| Crystal | Space group | Case | Theory | Remark | ΔE_sub [eV] |
|---|---|---|---|---|---|
| WHfCGe | R3m | O substitutional on C (O_C), 1/7 substitution | DFT (PBE) | doubtful: it includes the strain energy of another functional's geometry | -1.14 |